MgMn2As2 [P-4m2] by r2SCAN → magnetic moment 0.00 μB per atom
Heusler MgNi2Sn by PBE → ΔH_f -0.27 eV atom⁻¹
PNH3Cl3 [P21/m] by r2SCAN+rVV10 → mass per unit volume 2.01 g/cm3, decomposition energy (negative if stable) 104 meV/atom, E_coh 3.06 eV atom⁻¹
TaRhSi [Pnma] by r2SCAN → mass per unit volume 11.92 g/cm3, decomposition energy (negative if stable) -150 meV/atom, E_coh 6.91 eV atom⁻¹, density of states at the Fermi energy 0.17 per eV per atom
cesium palladium platinum selenide Cs2PdPt2Se4 [Fmmm] by HSE06 → theoretical smallest direct gap 1.60 eV
cobalt aluminum oxide CoAl3O6 [R-3] by r2SCAN+U → volume per atom 8.5 Å3/atom
strontium yttrium manganese hydride SrYMnH6 [P4/nmm] by PBE → theoretical smallest direct gap 1.20 eV
UNBr [Cmme] by r2SCAN+rVV10 → theoretical energy gap 0.00 eV
TlPb2SbTe4 [R3m] by rev-vdW-DF2 → magnetic moment 0.00 μB per atom
sodium magnesium zinc antimonide NaMg2Zn2Sb3 [R-3m] by r2SCAN+rVV10 → mass per unit volume 4.50 g/cm3, decomposition energy (negative if stable) -8 meV/atom, E_coh 2.44 eV atom⁻¹
barium strontium tantalum oxide Ba2Sr2Ta2O9 [P321] by HSE06 → magnetic moment 0.00 μB per atom
lithium zinc aluminum telluride LiZn2AlTe4 [I-42m] by HSE06 → theoretical energy gap 2.62 eV